DFT results

[r2SCAN] CaFeIn3O4 [No. 8]: density = 6.58 g/cm³, energy above competing phases = 70 meV/atom, cohesive energy = 4.50 eV/atom, states at Fermi level = 0.12 per eV per atom